{"compound": "tetragonal Al₃Zr", "system": "neutral V_{Zr} defect, 40-atom supercell", "method": "r²SCAN", "DOS within ~0.4 eV of E_F [states/eV per atom]": 0.270}
{"compound": "PdS₂", "space_group": "Pbca", "system": "Au_{Pd} defect, 1 in every 8 substituted", "method": "r²SCAN+D3(BJ)", "remark": "doubtful", "DOS within ~0.4 eV of E_F [states/eV per atom]": 0.282}
{"compound": "B2 AuMg", "space_group": "Pm3̄m", "system": "neutral V_{Mg} defect, 32-atom supercell", "method": "revPBE", "remark": "doubtful", "DOS within ~0.4 eV of E_F [states/eV per atom]": 0.300}
{"compound": "Ag₃Ga₃Ta₂", "space_group": "P4̄m2", "method": "LDA", "DOS within ~0.4 eV of E_F [states/eV per atom]": 0.735}
{"compound": "ordered PtS₀.₅Se₁.₅", "space_group": "P3m1", "system": "Sb_{Se} defect (site 3 of 3), 3.7% Sb doping", "method": "LDA", "remark": "doubtful: the average over energy may be far from the value at the Fermi level itself, and can even change the other way", "DOS within ~0.4 eV of E_F [states/eV per atom]": 0.244}
{"compound": "CoGe₂IrMn₂", "space_group": "P6̄m2", "method": "PBEsol", "DOS within ~0.4 eV of E_F [states/eV per atom]": 0.721, "electron spin polarization in an energy window around E_F [%]": -8.33, "highest spin moment of any atom [μ_B]": 2.745}
{"compound": "As₃Sn₄", "space_group": "R3̄m", "system": "P_{As} defect (site 2 of 2), 16.7% P doping", "method": "SCAN", "DOS within ~0.4 eV of E_F [states/eV per atom]": 0.299}
{"compound": "face-centered cubic Au", "method": "PBE", "DOS within ~0.4 eV of E_F [states/eV per atom]": 0.312, "direction-averaged ω_p [eV]": 8.765, "bulk resistivity × MFP, directional mean [10⁻¹⁶ Ω m²]": 8.633, "experiment": "plasma energy 9.1 eV (Drude plasma energy)"}
{"compound": "As₂CaCo₂", "space_group": "I4/mmm", "system": "neutral V_{As} defect, 25-atom supercell", "method": "PBEsol", "DOS within ~0.4 eV of E_F [states/eV per atom]": 0.768, "electron spin polarization in an energy window around E_F [%]": 8.43, "cell spin magnetic moment [μ_B]": 3.306, "highest spin moment of any atom [μ_B]": 0.471}
{"compound": "rhombohedral Sb", "space_group": "R-3m", "system": "Pb substituting for Sb, under -1% of biaxial strain in the (0001) plane, 6.25% Pb", "method": "PBE", "DOS within ~0.4 eV of E_F [states/eV per atom]": 0.264}
{"compound": "BaPtSb", "space_group": "P6̄m2", "system": "Pb_{Sb} defect, 1 in every 8 substituted", "method": "PBEsol", "remark": "doubtful", "DOS within ~0.4 eV of E_F [states/eV per atom]": 0.602}
{"compound": "NaBi", "space_group": "P4/mmm", "system": "neutral Bi vacancy, 32-atom cell", "method": "LDA", "DOS within ~0.4 eV of E_F [states/eV per atom]": 0.416}
{"compound": "CNTi₂", "space_group": "R3̄m", "system": "neutral V_{C} defect, 28-atom supercell", "method": "LDA", "DOS within ~0.4 eV of E_F [states/eV per atom]": 0.316}
{"compound": "N₃TaW₂", "space_group": "P6̄m2", "system": "neutral Nᵢ defect, 24-atom supercell", "method": "PBEsol", "DOS within ~0.4 eV of E_F [states/eV per atom]": 0.381}
{"compound": "InAs", "space_group": "R-3m", "system": "Sn substituting for In, under +0.8% of biaxial strain in the (111) plane, 25% Sn", "method": "PBEsol", "DOS within ~0.4 eV of E_F [states/eV per atom]": 0.463}
{"compound": "Cr3Si", "space_group": "Pm-3n", "system": "Zn substituting for Si, 12.5% Zn", "method": "SCAN", "DOS within ~0.4 eV of E_F [states/eV per atom]": 0.638}